Relaxed structures from a DFT study of the aqueous oxidation of the Ge-Si bond of Ge(SiH3)3-SiH3 (a cluster model of SiGe) by ClO⁻; 3 further explicit waters

They can include metastable forms and fragments. Learned potentials proposed many of the starting structures.

The reactants' complex (1 Cl, 1 Ge, 18 H, 4 O and 4 Si atoms, charge -1, singlet), relaxed in B3LYP-D4 in a continuum of water:
28
pbc="F F F"
Si 3.478 -1.845 0.346
Ge 1.314 -0.904 -0.053
Si 1.128 -0.359 -2.367
Si 1.139 1.069 1.288
Si -0.356 -2.489 0.573
O -1.625 0.036 -0.769
Cl -2.721 -0.575 -1.916
O -2.581 3.17 1.197
O -1.384 2.598 -1.262
O -3.037 0.41 1.41
H 3.689 -3.07 -0.472
H 4.557 -0.878 0.002
H 3.643 -2.219 1.778
H 0.172 -1.255 -3.062
H 0.727 1.054 -2.575
H 2.455 -0.537 -3.025
H -0.173 1.142 1.976
H 2.203 1.077 2.328
H 1.307 2.289 0.455
H 0.302 -3.679 1.188
H -1.123 -2.975 -0.598
H -1.283 -1.94 1.593
H -2.112 3.102 0.335
H -2.779 2.229 1.404
H -1.441 1.598 -1.115
H -0.44 2.78 -1.375
H -2.485 0.217 0.585
H -2.573 -0.046 2.128

The products' complex (1 Cl, 1 Ge, 18 H, 4 O and 4 Si atoms, charge -1, singlet), relaxed in B3LYP-D4 in a continuum of water:
28
pbc="F F F"
Si 1.642 0.267 2.255
Ge 1.64 -0.108 -0.117
Si 2.659 -2.196 -0.735
Si 2.414 1.779 -1.386
Si -0.857 -0.82 -1.977
O -0.167 -0.267 -0.578
Cl -3.274 1.294 2.644
O -1.43 2.194 0.214
O -1.58 -1.227 1.7
O -4.727 0.145 0.082
H 0.598 1.255 2.617
H 1.425 -1.002 2.991
H 2.981 0.809 2.602
H 1.857 -3.316 -0.182
H 2.748 -2.329 -2.21
H 4.026 -2.225 -0.153
H 1.679 3.001 -0.977
H 3.866 1.962 -1.132
H 2.192 1.53 -2.833
H -2.318 -0.908 -1.748
H -0.578 0.11 -3.1
H -0.315 -2.16 -2.32
H -0.995 1.354 -0.033
H -1.995 1.956 0.981
H -2.088 -0.454 2.03
H -1.113 -0.891 0.91
H -4.007 -0.255 -0.429
H -4.283 0.503 0.885

An intermediate (1 Cl, 1 Ge, 18 H, 4 O and 4 Si atoms, charge -1, singlet), relaxed in B3LYP-D4 in a continuum of water:
28
pbc="F F F"
Si -1.022 -2.508 -3.02
Ge -0.31 -0.807 -1.495
Si -1.074 1.239 -2.474
Si 2.076 -0.745 -1.629
Si -1.506 -1.071 0.576
O 0.138 -0.544 1.678
Cl 1.433 -1.65 1.749
O 1.01 1.961 1.182
O 1.084 2.797 3.785
O -0.292 0.351 4.261
H -0.372 -2.357 -4.351
H -2.495 -2.46 -3.229
H -0.683 -3.865 -2.508
H -2.559 1.321 -2.428
H -0.533 2.42 -1.748
H -0.659 1.358 -3.899
H 2.688 -2.074 -1.367
H 2.676 0.247 -0.7
H 2.464 -0.347 -3.013
H -1.971 0.161 1.284
H -2.828 -1.342 -0.165
H -1.422 -2.384 1.276
H 0.721 1.018 1.31
H 1.844 1.905 0.692
H 1.104 2.579 2.819
H 0.522 3.583 3.853
H -0.185 -0.013 3.351
H 0.151 1.225 4.209
